Relaxed structures from a DFT study of NbAl3 (I4/mmm); D022 structure, in uniaxial strain normal to (001)

They can include metastable forms, forms that only their symmetry keeps from distorting, and reference structures, such as a clean host or a free molecule. Many lattices were held, and may come from another functional.

The crystal (NbAl3), relaxed in r2SCAN with its uniaxial tensile strain held at 1.2% and no other strain:
{"group": "I4/mmm", "cell": {"a": 3.832, "c": 8.675}, "sites": [["Al", "2b", 0, 0, 0.5], ["Al", "4d", 0, 0.5, 0.25], ["Nb", "2a", 0, 0, 0]]}

The crystal (NbAl3), relaxed in r2SCAN with its uniaxial tensile strain held at 3% and no other strain:
{"group": "I4/mmm", "cell": {"a": 3.832, "c": 8.829}, "sites": [["Al", "2b", 0, 0, 0.5], ["Al", "4d", 0, 0.5, 0.25], ["Nb", "2a", 0, 0, 0]]}

The crystal (NbAl3), relaxed in r2SCAN with its uniaxial tensile strain held at 6% and no other strain:
{"group": "I4/mmm", "cell": {"a": 3.832, "c": 9.086}, "sites": [["Al", "2b", 0, 0, 0.5], ["Al", "4d", 0, 0.5, 0.25], ["Nb", "2a", 0, 0, 0]]}

The crystal (NbAl3), relaxed in r2SCAN with its uniaxial tensile strain held at 9% and no other strain:
{"group": "I4/mmm", "cell": {"a": 3.832, "c": 9.344}, "sites": [["Al", "2b", 0, 0, 0.5], ["Al", "4d", 0, 0.5, 0.25], ["Nb", "2a", 0, 0, 0]]}

The crystal (NbAl3), relaxed in r2SCAN with its uniaxial tensile strain held at 12% and no other strain:
{"group": "I4/mmm", "cell": {"a": 3.832, "c": 9.601}, "sites": [["Al", "2b", 0, 0, 0.5], ["Al", "4d", 0, 0.5, 0.25], ["Nb", "2a", 0, 0, 0]]}

The crystal (NbAl3), relaxed in r2SCAN with its uniaxial tensile strain held at 15% and no other strain:
{"group": "I4/mmm", "cell": {"a": 3.832, "c": 9.858}, "sites": [["Al", "2b", 0, 0, 0.5], ["Al", "4d", 0, 0.5, 0.25], ["Nb", "2a", 0, 0, 0]]}

The crystal (NbAl3), relaxed in r2SCAN with its uniaxial tensile strain held at 18% and no other strain:
{"group": "I4/mmm", "cell": {"a": 3.832, "c": 10.115}, "sites": [["Al", "2b", 0, 0, 0.5], ["Al", "4d", 0, 0.5, 0.25], ["Nb", "2a", 0, 0, 0]]}

The crystal (NbAl3), relaxed in r2SCAN with its uniaxial tensile strain held at 21% and no other strain:
{"group": "I4/mmm", "cell": {"a": 3.832, "c": 10.372}, "sites": [["Al", "2b", 0, 0, 0.5], ["Al", "4d", 0, 0.5, 0.25], ["Nb", "2a", 0, 0, 0]]}

The crystal (NbAl3), relaxed in r2SCAN with its uniaxial tensile strain held at 24% and no other strain:
{"group": "I4/mmm", "cell": {"a": 3.832, "c": 10.629}, "sites": [["Al", "2b", 0, 0, 0.5], ["Al", "4d", 0, 0.5, 0.25], ["Nb", "2a", 0, 0, 0]]}

The crystal (NbAl3), relaxed in r2SCAN with its uniaxial tensile strain held at 27% and no other strain:
{"group": "I4/mmm", "cell": {"a": 3.832, "c": 10.886}, "sites": [["Al", "2b", 0, 0, 0.5], ["Al", "4d", 0, 0.5, 0.25], ["Nb", "2a", 0, 0, 0]]}

The crystal (NbAl3), relaxed in r2SCAN with its uniaxial tensile strain held at 30% and no other strain:
{"group": "I4/mmm", "cell": {"a": 3.832, "c": 11.144}, "sites": [["Al", "2b", 0, 0, 0.5], ["Al", "4d", 0, 0.5, 0.25], ["Nb", "2a", 0, 0, 0]]}

The crystal (NbAl3), relaxed in PBEsol with its uniaxial tensile strain held at 1.2% and no other strain:
{"group": "I4/mmm", "cell": {"a": 3.825, "c": 8.674}, "sites": [["Al", "2b", 0, 0, 0.5], ["Al", "4d", 0, 0.5, 0.25], ["Nb", "2a", 0, 0, 0]]}

The crystal (NbAl3), relaxed in PBEsol with its uniaxial tensile strain held at 3% and no other strain:
{"group": "I4/mmm", "cell": {"a": 3.825, "c": 8.828}, "sites": [["Al", "2b", 0, 0, 0.5], ["Al", "4d", 0, 0.5, 0.25], ["Nb", "2a", 0, 0, 0]]}

The crystal (NbAl3), relaxed in PBEsol with its uniaxial tensile strain held at 6% and no other strain:
{"group": "I4/mmm", "cell": {"a": 3.825, "c": 9.085}, "sites": [["Al", "2b", 0, 0, 0.5], ["Al", "4d", 0, 0.5, 0.25], ["Nb", "2a", 0, 0, 0]]}

The crystal (NbAl3), relaxed in PBEsol with its uniaxial tensile strain held at 9% and no other strain:
{"group": "I4/mmm", "cell": {"a": 3.825, "c": 9.342}, "sites": [["Al", "2b", 0, 0, 0.5], ["Al", "4d", 0, 0.5, 0.25], ["Nb", "2a", 0, 0, 0]]}

The crystal (NbAl3), relaxed in PBEsol with its uniaxial tensile strain held at 12% and no other strain:
{"group": "I4/mmm", "cell": {"a": 3.825, "c": 9.6}, "sites": [["Al", "2b", 0, 0, 0.5], ["Al", "4d", 0, 0.5, 0.25], ["Nb", "2a", 0, 0, 0]]}

The crystal (NbAl3), relaxed in PBEsol with its uniaxial tensile strain held at 15% and no other strain:
{"group": "I4/mmm", "cell": {"a": 3.825, "c": 9.857}, "sites": [["Al", "2b", 0, 0, 0.5], ["Al", "4d", 0, 0.5, 0.25], ["Nb", "2a", 0, 0, 0]]}

The crystal (NbAl3), relaxed in PBEsol with its uniaxial tensile strain held at 18% and no other strain:
{"group": "I4/mmm", "cell": {"a": 3.825, "c": 10.114}, "sites": [["Al", "2b", 0, 0, 0.5], ["Al", "4d", 0, 0.5, 0.25], ["Nb", "2a", 0, 0, 0]]}

The crystal (NbAl3), relaxed in PBEsol with its uniaxial tensile strain held at 21% and no other strain:
{"group": "I4/mmm", "cell": {"a": 3.825, "c": 10.371}, "sites": [["Al", "2b", 0, 0, 0.5], ["Al", "4d", 0, 0.5, 0.25], ["Nb", "2a", 0, 0, 0]]}

The crystal (NbAl3), relaxed in PBEsol with its uniaxial tensile strain held at 24% and no other strain:
{"group": "I4/mmm", "cell": {"a": 3.825, "c": 10.628}, "sites": [["Al", "2b", 0, 0, 0.5], ["Al", "4d", 0, 0.5, 0.25], ["Nb", "2a", 0, 0, 0]]}

The crystal (NbAl3), relaxed in PBEsol with its uniaxial tensile strain held at 27% and no other strain:
{"group": "I4/mmm", "cell": {"a": 3.825, "c": 10.885}, "sites": [["Al", "2b", 0, 0, 0.5], ["Al", "4d", 0, 0.5, 0.25], ["Nb", "2a", 0, 0, 0]]}

The crystal (NbAl3), relaxed in PBEsol with its uniaxial tensile strain held at 30% and no other strain:
{"group": "I4/mmm", "cell": {"a": 3.825, "c": 11.142}, "sites": [["Al", "2b", 0, 0, 0.5], ["Al", "4d", 0, 0.5, 0.25], ["Nb", "2a", 0, 0, 0]]}

The crystal (NbAl3), relaxed in RPBE with its uniaxial tensile strain held at 1.2% and no other strain:
{"group": "I4/mmm", "cell": {"a": 3.874, "c": 8.784}, "sites": [["Al", "2b", 0, 0, 0.5], ["Al", "4d", 0, 0.5, 0.25], ["Nb", "2a", 0, 0, 0]]}

The crystal (NbAl3), relaxed in RPBE with its uniaxial tensile strain held at 3% and no other strain:
{"group": "I4/mmm", "cell": {"a": 3.874, "c": 8.94}, "sites": [["Al", "2b", 0, 0, 0.5], ["Al", "4d", 0, 0.5, 0.25], ["Nb", "2a", 0, 0, 0]]}

The crystal (NbAl3), relaxed in RPBE with its uniaxial tensile strain held at 6% and no other strain:
{"group": "I4/mmm", "cell": {"a": 3.874, "c": 9.2}, "sites": [["Al", "2b", 0, 0, 0.5], ["Al", "4d", 0, 0.5, 0.25], ["Nb", "2a", 0, 0, 0]]}

The crystal (NbAl3), relaxed in RPBE with its uniaxial tensile strain held at 9% and no other strain:
{"group": "I4/mmm", "cell": {"a": 3.874, "c": 9.461}, "sites": [["Al", "2b", 0, 0, 0.5], ["Al", "4d", 0, 0.5, 0.25], ["Nb", "2a", 0, 0, 0]]}

The crystal (NbAl3), relaxed in RPBE with its uniaxial tensile strain held at 12% and no other strain:
{"group": "I4/mmm", "cell": {"a": 3.874, "c": 9.721}, "sites": [["Al", "2b", 0, 0, 0.5], ["Al", "4d", 0, 0.5, 0.25], ["Nb", "2a", 0, 0, 0]]}

The crystal (NbAl3), relaxed in RPBE with its uniaxial tensile strain held at 15% and no other strain:
{"group": "I4/mmm", "cell": {"a": 3.874, "c": 9.982}, "sites": [["Al", "2b", 0, 0, 0.5], ["Al", "4d", 0, 0.5, 0.25], ["Nb", "2a", 0, 0, 0]]}

The crystal (NbAl3), relaxed in RPBE with its uniaxial tensile strain held at 18% and no other strain:
{"group": "I4/mmm", "cell": {"a": 3.874, "c": 10.242}, "sites": [["Al", "2b", 0, 0, 0.5], ["Al", "4d", 0, 0.5, 0.25], ["Nb", "2a", 0, 0, 0]]}

The crystal (NbAl3), relaxed in RPBE with its uniaxial tensile strain held at 21% and no other strain:
{"group": "I4/mmm", "cell": {"a": 3.874, "c": 10.502}, "sites": [["Al", "2b", 0, 0, 0.5], ["Al", "4d", 0, 0.5, 0.25], ["Nb", "2a", 0, 0, 0]]}

The crystal (NbAl3), relaxed in RPBE with its uniaxial tensile strain held at 24% and no other strain:
{"group": "I4/mmm", "cell": {"a": 3.874, "c": 10.763}, "sites": [["Al", "2b", 0, 0, 0.5], ["Al", "4d", 0, 0.5, 0.25], ["Nb", "2a", 0, 0, 0]]}

The crystal (NbAl3), relaxed in RPBE with its uniaxial tensile strain held at 27% and no other strain:
{"group": "I4/mmm", "cell": {"a": 3.874, "c": 11.023}, "sites": [["Al", "2b", 0, 0, 0.5], ["Al", "4d", 0, 0.5, 0.25], ["Nb", "2a", 0, 0, 0]]}

The crystal (NbAl3), relaxed in RPBE with its uniaxial tensile strain held at 30% and no other strain:
{"group": "I4/mmm", "cell": {"a": 3.874, "c": 11.283}, "sites": [["Al", "2b", 0, 0, 0.5], ["Al", "4d", 0, 0.5, 0.25], ["Nb", "2a", 0, 0, 0]]}
